DFT results

At the PBEsol+SOC level, Mg₂IrPtCu₄ [I4/mmm] shows a calculated energy gap of 0.00 eV.
According to DD-RSH-CAM+SOC, Y2InCu3O6 [C2/m] has a calculated E_g (direct) of 4.093 eV.